Cs3GaAs2 (C2/c) was studied in PBEsol+D3(BJ), where its formation energy per atom equals -0.53 eV/atom.

Ba2SbAs3P2 (P1) was studied in PET-OMAD-S (machine-learned potential), where its formation energy per atom equals -0.59 eV/atom.